Simulation summary

We ran r²SCAN+rVV10 on the etch step (*N)SiCl3 + HCl(g) → *NH + SiCl4(g) (HCl breaking the last Si-N back bond; once the site has reacted with 2 HCl) on β-Si3N4(0001) with 6.0 Cl and 6.0 NH per nm² (1.50 nm² cell) (remark: includes the strain of a crowded layer) and found that its bond length d_N–H in the product for the bond formed in the reaction is 1.01 Å. We ran DFT-r2SCAN on an O atom (bonded to 2 In and 2 Ga; 3.39 Å from the defect) at interstitial H (charge -1; as a hydroxyl; nearest metals Zn at 2.4 Å, Ga at 2.4 Å, Ga at 2.5 Å, Ga at 2.7 Å and In at 2.9 Å) in amorphous multicomponent oxide with In, Ga and Zn cations in a mole ratio of 3:2:1 (remark: such values missed their lab check; a learned potential made the glass; metals trap two of the electrons, and in HSE06 such forms are almost never as stable as charge +1; includes a lasting rearrangement of the glass) and found that its ¹⁷O quadrupole coupling constant (C_Q) is -3.01 MHz and its asymmetry parameter of the nuclear quadrupole interaction is 0.25. We ran DFT-r2SCAN on an O atom (bonded to 1 In, 2 Ga and 1 Zn; 3.09 Å from the defect) at interstitial H (charge -1; as H on metal; nearest metals Zn at 1.6 Å, Zn at 1.8 Å, In at 2.6 Å, Ga at 3.1 Å and Ga at 3.4 Å) in amorphous multicomponent oxide with In, Ga and Zn cations in a mole ratio of 2:3:1 (remark: such values missed their lab check; a learned potential made the glass; usually not the lowest form at this charge; includes a lasting rearrangement of the glass) and found that its ¹⁷O quadrupole coupling constant (C_Q) is 3.53 MHz and its asymmetry parameter of the nuclear quadrupole interaction is 0.31. We ran r²SCAN+rVV10//rev-vdW-DF2 on SiHI2 adsorbed on Si-terminated CoSi2(111) precovered with 1.3 iPr-amd per nm² (1.49 nm² cell, iPr-amd: N,N'-diisopropylacetamidinate) (remark: the same calculation in rev-vdW-DF2 missed its lab check on clean surfaces; an adsorbed state may be short-lived; the clean surface's cell may differ in width) and found that its coverage-induced change in adsorption energy from the clean surface (positive if weaker) is 0.34 eV. When an In atom (with a share of the trapped electrons; neighbours O at 2.13, 2.15 and 2.24 Å; nearest metal Zn at 3.20 Å; 1.56 Å from the defect) at an O vacancy (charge 0; the missing O was bonded to 3 In; nearest metals In at 1.6 Å, In at 2.0 Å, In at 2.4 Å, Zn at 3.1 Å and In at 3.5 Å) in non-crystalline In-Zn oxide of metal composition In:Zn = 2:1 is calculated with DFT-r2SCAN (remark: such values missed their lab check, which had only other elements; a learned potential made the glass), the quadrupole coupling constant C_Q of ¹¹⁵In is 301 MHz and the asymmetry parameter of the nuclear quadrupole interaction is 0.35. We ran r²SCAN-D4/SMD//B3LYP-D4 on the aqueous reaction Si(NHSiH3)(OH)2-NHSiH3 + HF + H3O⁺ (Si–N cleavage, silicon nitride cluster model) (3 more waters included explicitly, 1 mol dm⁻³ etchant with its components already associated, proceeds associatively) (remark: this method missed its lab check; rough, as its top isn't a saddle; ωB97M-V's Si-N barriers are far below those from measured etch rates) and found that its Gibbs free energy barrier at 25 °C (largest rise from the reactants or any preceding minimum) is 28.6 kJ/mol and its log10 of the Eyring rate constant per bond (s⁻¹) at 25 °C and 1 M preassociated etchant is 7.8. We ran r²SCAN+rVV10 on tetragonal (P42/nmc) ZrO2 co-doped with 3.12 at.% Ga and 3.12 at.% V (cation basis) (fully relaxed Zr30GaVO64 supercell, one special quasi-random structure) and found that its mean qB(Ga) is 1.99 e, its mean qB(Zr) is 2.70 e, its mean qB(V) is 2.32 e and its mean qB(O) is -1.33 e. We ran PBEsol ΔSCF on r²SCAN+rVV10 geometries on a surface O atom (bonded to 3 La, and to Al of the adsorbate; 0.7 Å below the adsorbate-free surface's top heavy atom) beside the adsorbed product of the step O-H* + AlEt3 → O-AlEt2* + C2H6 on hydroxylated hexagonal La2O3(0001) surface at a coverage of 10.0 OH nm⁻² (coverage 0.83 × 10¹⁴ cm⁻²) (remark: its lab check passed, but had no case like this; one of several forms of this termination; the surface is metastable, as it has a lower form; the product may have lower forms; a little less sure, as it converged slowly) and found that its binding energy Eb of the oxygen 1s level with respect to the vacuum level of the surface without adsorbates (calibrated to one measured line) is 532.90 eV. When P21/c HfO2 co-doped with 12.5% Gd on the cation sublattice and 6.25% F on the anion sublattice (fully relaxed Hf28Gd4O60F4 supercell, one special quasi-random structure) is calculated with r²SCAN+rVV10 (remark: not checked against measurements), the K_VRH is 181 GPa and the arithmetic mean of the Voigt and Reuss shear moduli is 91 GPa. When the magnesium–magnesium complex (MgSi–MgSi) in 4H-SiC (h and k Si sites, moment 2 μB for q = 0 and 3 μB for q = -1, metastable structure for q = 0) is calculated with DD-r²SCAN (remark: may be a broken-symmetry spin state; the spin is unsure; such values missed their lab check), the Eem^vert (e⁻ capture, initial q = 0) is 2.47 eV, the vertical photoionization energy for electron emission from charge state -1 is 3.08 eV, the vertical emission energy for recombination of a valence band hole with the defect in charge state -1 is 0.42 eV and the E_opt (vertical), hole photoionization to the valence band from charge 0 is 1.03 eV. When the zirconium–sulfur complex (ZrSi–SO) in α-quartz SiO2 [P3_221] (spin magnetic moments of 0 and 1 μB in charge states 0 and -1, respectively) is calculated with DD-r²SCAN + one-dimensional multiphonon theory with HSE06 coupling (remark: depends on where the coupling is taken; such values missed their lab check badly, and real capture can be far faster), the σn (direct multiphonon, 300 K, q = 0) is 1.9e-15 cm². When Sb5 cluster adsorbed on clean GaAs(110) (most stable cluster geometry obtained, surface reaction not included) is calculated with rev-vdW-DF2 (remark: the same calculation in r2SCAN+rVV10 missed its lab check), the Eb/n relative to isolated adatoms (positive = attractive) is 0.76 eV, the binding energy of one atom to the rest of the adsorbed cluster, relative to an isolated adatom (positive if bound) is 0.50 eV, the cluster binding energy per atom with respect to atoms in vacuum (> 0 if bound) is 2.86 eV and the E_3 + E_2 − EN (adsorbed clusters, N the total number of atoms) is 1.43 eV. We ran G0W0@ωB97X-D3(BJ)//ωB97X-D3(BJ) on gaseous Bi(NH2)3 (name: triamidobismuth) (remark: not checked against measurements) and found that its EB of occupied level 2 (numbered from the HOMO, degenerate levels grouped) is 9.8 eV, its EB of occupied level 3 (numbered from the HOMO, degenerate levels grouped) is 11.1 eV, its EB of occupied level 4 (numbered from the HOMO, degenerate levels grouped) is 12.5 eV, its EB of occupied level 5 (numbered from the HOMO, degenerate levels grouped) is 15.7 eV, its EB of occupied level 6 (numbered from the HOMO, degenerate levels grouped) is 18.4 eV and its EB of occupied level 7 (numbered from the HOMO, degenerate levels grouped) is 25.5 eV. We ran TASK on an As vacancy near the interface of Al2O3 on Ga-terminated GaAs(001) (4.7 Å into the GaAs from interface 1, the upper cation-terminated (001) face of GaAs against Al2O3, at a site bonded to 4 Ga) (remark: one site in one model; a metastable level in HSE06; the same calculation in HSE06 missed its lab check) and found that its thermodynamic charge transition level ε(+1/0) referenced to the GaAs valence band maximum is 0.58 eV and its thermodynamic charge transition level ε(0/-1) referenced to the GaAs valence band maximum is 0.67 eV. When an O vacancy holding one H (charge 0; as H on metal; the missing O was bonded to 2 In and 2 Zn; nearest metals In at 2.0 Å, Zn at 2.1 Å, In at 2.2 Å, Zn at 2.2 Å and Zn at 3.5 Å) in amorphous multicomponent oxide with In, Ga and Zn cations in a mole ratio of 1:1:2 is calculated with DFT-HSE06 (remark: not checked against measurements; a learned potential made the glass), the energy measured from the midpoint of the two neighbouring charge states' energies (never thermodynamically stable if positive) is 0.66 eV. When an ordered monolayer of the phosphonic acid C11H23O3P (R-PO(OH)2 → RPO3H* + ½ H2, R = undec-10-enyl) on clean Ir(111) (surface density 3.93 molecules per nm², 1 in each cell) is calculated with BEEF-vdW on rev-vdW-DF2 geometries (remark: not checked against measurements), the Φ_bare is 5.71 eV.